Computed values

r²SCAN predicts that an O atom (bonded to 1 In and 3 Zn; 2.48 Å from the defect) at an O vacancy (charge +2; the missing O was bonded to 1 In and 3 Zn; nearest metals Zn at 2.0 Å, In at 2.2 Å, Zn at 2.4 Å, Zn at 2.7 Å and Zn at 3.3 Å) in amorphous InGaZnO4 (a-InGaZnO4) (remark: such values missed their lab check; a learned potential made the glass; includes a lasting rearrangement of the glass) has an electric quadrupole coupling constant C_Q of the O-17 nucleus of -2.59 MHz and a quadrupolar asymmetry parameter ηQ of 0.53.